Calculated properties

| Crystal | Space group | Case | Theory | Fraction of hole scattering due to polar phonons in the pure crystal at 300 K [%] | Polar optical phonon scattering rate of holes in the pure crystal at 300 K [per ps] | p-type conductivity at p = 10¹⁹ cm⁻³ and 300 K (AMSET) [S/cm] | Seebeck coefficient calculated with AMSET at 300 K and a hole concentration of 10¹⁹ cm⁻³ [uV/K] |
|---|---|---|---|---|---|---|---|
| As2Te3 (arsenic telluride) | Pnn2, #34 | temperature: 300, bands: hse06, carriers: holes, doping: 19 | AMSET without the carriers' screening of phonons (r2SCAN's bands fitted to HSE06's, with spin-orbit coupling) | 72 | 26.1 | 118 | 300 |